{"formula": "B3N2P", "sg": "I-4m2, #119", "xc": "GFN1-xTB (tight binding)", "G_Hill [GPa]": 231.2, "Hill Young's modulus E_H [GPa]": 542.7, "elastic stiffness coefficient c11 [GPa]": 621.2, "elastic stiffness coefficient c12 [GPa]": 54.84, "elastic stiffness coefficient c13 [GPa]": 151.3}
{"formula": "Hg2Zn2Se3Te", "sg": "R3m, #160", "xc": "PET-OMAD-S (machine-learned potential)", "G_Hill [GPa]": 18.14, "Hill Young's modulus E_H [GPa]": 48.76, "elastic stiffness coefficient c11 [GPa]": 79.87, "elastic stiffness coefficient c12 [GPa]": 38.27, "elastic stiffness coefficient c13 [GPa]": 35.12, "elastic stiffness coefficient c33 [GPa]": 91.65}
{"formula": "Y2TaNbO8", "sg": "P2, #3", "xc": "SevenNet-0+D3(BJ) (machine-learned potential)", "G_Hill [GPa]": 63.21, "Hill Young's modulus E_H [GPa]": 165.3, "highest Γ-point phonon frequency of the simulation cell [1/cm]": 782.3, "alloy formation enthalpy from the P2/c parent compounds YTaO4 and YNbO4 [meV atom⁻¹]": 0.740, "Poisson's ratio (Hill)": 0.307, "longitudinal sound velocity v_l (polycrystalline) [km s⁻¹]": 5.929}
{"formula": "Pd2P", "sg": "Fm-3m, #225", "xc": "PET-OMAD-S (machine-learned potential)", "G_Hill [GPa]": 37.71, "Hill Young's modulus E_H [GPa]": 105.8, "elastic stiffness coefficient c11 [GPa]": 224.8, "elastic stiffness coefficient c12 [GPa]": 161.1, "elastic stiffness coefficient c44 [GPa]": 42.22, "Poisson's ratio (Hill)": 0.403}